DFT results

Within r²SCAN, Nb3Ta2Ti3C4 [P3m1] (+3.6% (0001) biaxial strain, out-of-plane dimension fixed) is found to have an electronic DOS in a window of about ±0.4 eV centered on the Fermi energy of 0.698 states/eV per atom, an E_strain of 52.63 meV per atom and a mean in-plane stress (negative in compression) of 15.85 GPa.